Calculated properties

| Compound | Theory | Volume [A^3/atom] |
|---|---|---|
| D022 Al3Nb | PET-OMat (a learned potential that was trained on PBE), at its own relaxed structure and not DFT's | 16.0 |